Calculated properties

* trigonal MgSSeZn (P3m1): r²SCAN density ρ 3.66 g cm⁻³, energy relative to the most stable decomposition products 24 meV atom⁻¹, crystal binding energy relative to isolated atoms 3.41 eV/atom